{"formula": "AuCuTe", "sg": "Cmcm", "xc": "SOGGA11", "V/N [Å^3/atom]": 22.2}
{"formula": "tetragonal V3Cr2", "sg": "I4/mmm", "xc": "DFT (PBEsol)", "density of states N(E) averaged over approximately EF ± 0.2 eV [states/eV per atom]": 1.149}